formula; symmetry; system; theory; near-Fermi-level density of states (DOS, window half-width ≈ 0.4 eV) [states/eV per atom]
PdAu14In; Amm2; neutral H interstitial, 32-atom cell; HSE; 0.238
trigonal PdCuSn2; #164; neutral antisite Sn on the Pd sublattice (SnPd), 36-atom supercell; r2SCAN+SOC; 0.324
rhombohedral Sc4Pt3Ga; #166; In atom occupying a Ga lattice site (InGa), 1 in every 4 substituted; HSE; 0.433
Sc6Ge2PS3; C2/m; -; HSE; 0.181